Simulation summary

crystal & symmetry & system & theory & near-Fermi-level density of states (DOS, window half-width ≈ 0.4 eV) [states/eV per atom] \\
\hline
Ru$_{6}$WTa & P4/mmm, tetragonal & neutral vacant tantalum site, 32-atom supercell & PBEsol & 1.128 \\
CuIr$_{3}$La$_{2}$P$_{4}$ & P$\bar{4}$m2, tetragonal & neutral interstitial boron atom, 30-atom supercell & rev-vdW-DF2 & 0.350 \\